Computed values

r²SCAN on HSE06 geometries predicts that the Taᵢ defect in Si (silicon) (charge +2, spin 3/2, about Td symmetry, nucleus: Si with 4 Si at 2.35 to 2.36 Å, 5.96 Å from the atom with the most spin, mean of 12 alike) (remark: sensitive to the k-mesh; the isotropic part lacks core polarization) has an isotropic hyperfine interaction with the ²⁹Si nucleus of -2.59 MHz and an anisotropic ²⁹Si hyperfine constant b (A∥ = a + 2b) of -0.41 MHz. scalar-relativistic ωB97M-V predicts that the isolated neutral Sr–Bi diatomic system (lowest-energy state found, zero impact parameter, as a function of c.m. collision energy) (remark: not checked against measurements; lacks spin-orbit coupling, which matters here) has a closest-approach distance at 1 eV of 2.441 Å, a closest-approach distance at 3 eV of 2.228 Å, a closest-approach distance at 10 eV of 1.925 Å, a closest-approach distance at 30 eV of 1.617 Å and a closest-approach distance at 100 eV of 1.281 Å. r²SCAN+rVV10 gives one N2 molecule in glassy Si₄O₅N₂ (at one cell's bottleneck, in a ring of 6 Si, 1 N and 5 O atoms, centred 1.98 Å from the nearest atom of the undisturbed glass, closest contact N to O 2.49 Å, at the transition state) (remark: a learned potential made the glass) a net AIM charge on the molecule of -0.05 e, a bond distance within the molecule of 1.114 Å, a largest shift in position of a host atom of 0.52 Å and a strain energy stored in the glass of 0.65 eV. DLPNO-CCSD(T)/CBS//B3LYP-D4 plus ωB97M-V/SMD solvation gives Si-Si bond cleavage in SiH₂(OH)-SiF₃ (a cluster model of silicon) by F⁻ in aqueous solution (associative attack at 1 molar etchant, with 3 more water molecules included explicitly) (remark: this method missed its lab check; the change with temperature is unreliable) a log10 of the Eyring rate constant per bond (s⁻¹) at 80 °C and 1 M etchant of 5.8. HSE06 on r²SCAN geometries gives an O atom (bonded to 2 In and 2 Zn; 2.72 Å from the defect) at an O vacancy holding two H (charge +2; as one H on metal and a hydroxyl; the missing O was bonded to 3 In and 1 Zn; nearest metals In at 2.0 Å, Zn at 2.1 Å, In at 2.3 Å, In at 2.7 Å and Ga at 3.1 Å) in a-InGaZnO (In:Ga:Zn = 4:2:3) (remark: such values missed their lab check; a learned potential made the glass) a ¹⁷O quadrupole coupling C_Q (eQV_zz/h) of 2.71 MHz. harmonic transition-state theory on rev-vdW-DF2 gives Al(CH₃)₂ClI(ads) → Al(CH₃)ClI(ads) + CH₃(ads) on γ-TiAl(110) with Al termination (remark: this method missed its lab check on barriers) a lg(k_fwd/s⁻¹) at 200 °C of 0.5, a lg(k_fwd/s⁻¹) at 300 °C of 2.6, a lg(k_fwd/s⁻¹) at 400 °C of 4.1 and a log10 of the reverse rate constant in s⁻¹ at 300 °C, per site at unit coverages of 0.3. r²SCAN ΔSCF predicts that an O atom (neighbours In at 2.01 Å (which has 5 O), In at 2.06 Å (5 O), In at 2.12 Å (6 O); 2.94 Å from the defect) at an O vacancy (charge +2; the missing O was bonded to 4 In; nearest metals In at 2.5 Å, In at 2.6 Å, In at 2.6 Å, In at 2.8 Å and In at 3.3 Å) in non-crystalline In₂O₃ (remark: not checked against measurements; a learned potential made the glass; without the cell's charged background, about 0.2 eV higher per unit of positive charge) has an O 1s core-level shift (CLS) from the mean O binding energy in the pristine film of 0.12 eV. r2SCAN predicts that scandium-doped wurtzite GaN, 16.7% of cation sites, column-ordered along the c direction (fully relaxed Ga₄₀Sc₈N₄₈ supercell) (remark: the same calculation in r2SCAN+rVV10 missed its lab check) has an ε∞ perpendicular to c of 5.58 and an out-of-plane optical dielectric constant (parallel to c) of 5.69. transition-state theory on rev-vdW-DF2//r²SCAN+rVV10 gives the reaction [C5H7O2]* + Mo(PhEt)2 → [C5H7O2]Mo(PhEt)* + PhEt (Mo(PhEt)2 = bis(ethylbenzene)molybdenum) at a full inhibitor layer of acetylacetone (enol) (bound by Hacac → C5H7O2* + ½ H2; 3.3 per nm²), less one molecule per cell, on Mo (110), bare (supercell area 1.54 nm², p_gas = 10 Pa) (remark: not checked against measurements; a spectator ligand has slipped on or left its metal; an upper limit; assumes that the by-product leaves freely; from a constrained structure, not a true saddle; the final products' energy is unknown; with estimated vibrations) a log10(net TOF / s⁻¹) at 150 °C, without competing reactions of -15.3, a log10(net TOF / s⁻¹) at 250 °C, without competing reactions of -12.8 and a log10(net TOF / s⁻¹) at 350 °C, without competing reactions of -11.0. HSE06-D3(BJ)//r²SCAN+rVV10 predicts that the reaction Al* + 3 F* + 2 CH3SH(g) → Al vacancy + AlF(SCH3)2(g) + 2 HF(g) at a top Al atom (originally bonded to 5 F) on 5-coordinate surface site on α-AlF₃(011̄2) (1.92 nm² supercell) (remark: r2SCAN+rVV10 missed its lab check on which materials etch) has a net reaction energy per atom removed of 6.53 eV. r2SCAN gives a Ga atom (bonded to 5 O; 3.89 Å from the defect) at an O vacancy (charge +2; the missing O was bonded to 1 In, 1 Ga and 2 Zn; nearest metals Ga at 1.9 Å, In at 2.1 Å, Zn at 2.5 Å, Zn at 2.5 Å and In at 3.7 Å) in amorphous InGaZnO4 (cooled at 3 K/ps) (remark: such values missed their lab check; a learned potential made the glass) a ⁷¹Ga quadrupolar coupling constant C_Q of 21.3 MHz and an asymmetry parameter of the nuclear quadrupole interaction of 0.58. B3LYP-D4/C-PCM predicts that the first intermediate in the aqueous cleavage of the Ge-Sn bond of GeF3-SnH3 (a cluster model of GeSn) by water (3 further explicit waters, in pure water, associative path; at this point: adduct) has a Ge(central)–Sn(leaving) bond length of 2.641 Å. r2SCAN predicts that an H atom (neighbours Zn at 1.67 Å (which has 3 O), Ga at 1.86 Å (4 O); nearest O at 2.47 and 2.63 Å) at interstitial H (charge -1; as H on metal; nearest metals Zn at 1.7 Å, Ga at 1.9 Å, Zn at 2.6 Å, Ga at 2.9 Å and In at 3.0 Å) in amorphous In-Ga-Zn oxide (In:Ga:Zn = 1:2:1) (remark: such values missed their lab check, which had only other elements; a learned potential made the glass; usually not the lowest form at this charge; includes a lasting rearrangement of the glass) has a C_Q(²H) of 0.056 MHz and an asymmetry parameter of the nuclear quadrupole interaction of 0.23. rev-vdW-DF2 gives one Cr atom on suspended single-layer 1H-TaS₂ with one O substituting for S on the upper side (remark: the same calculation in r2SCAN+rVV10 missed its lab check) a binding energy at the most stable site, relative to the free atom (positive = bound) of 3.75 eV, a saddle-point energy for permeation relative to the free atom of -1.07 eV, an E_f at the lowest-energy site (μ_Cr = bulk Cr) of 0.59 eV, an energy at the through-sheet saddle point with respect to bulk chromium of 3.27 eV, a relative energy of the deepest site (zero: adatom on pristine sheet) of -0.12 eV and an energy of the penetration transition state referenced to the adatom on the pristine sheet of 2.57 eV. PBEsol on r²SCAN+rVV10 geometries gives perovskite SrTiO3 with 5 Ba for Sr in 8 formula units (one quasi-random cell, stress-free, space group Cm, pseudocubic axes a ≤ b ≤ c) (remark: not checked against measurements) a mean Ti Born charge Z* parallel to a of 6.56 e, a mean titanium dynamical effective charge along the b axis of 6.56 e, a Born effective charge along c averaged over all Ti ions of 6.56 e, a mean O Born charge Z* parallel to a of -3.09 e, a mean oxygen dynamical effective charge along the b axis of -3.09 e and a Born effective charge along c averaged over all O ions of -3.09 e. r²SCAN+rVV10 gives HCOOH on bare CoSi₂(111) terminated by a Si-Co-Si trilayer (intact molecule, surface coverage 0.91 nm^-2) (remark: at best metastable, as a reacted form is lower in r2SCAN+rVV10) a closest bonding distance of adsorbate O to surface Si of 1.84 Å, a largest adsorption-induced change in O-H bond length of 0.068 Å, a largest adsorption-induced change in C-O bond length of -0.067 Å and a largest adsorption-induced change in C-H bond length of -0.007 Å.